First-principles data

crystal	space group	theory	remark	relative energy vs. Pna21 ordering [meV atom⁻¹]
HgCdS₂	Cm, No. 8	r2SCAN+SOC	doubtful: it includes the strain energy of another functional's geometry	-0.661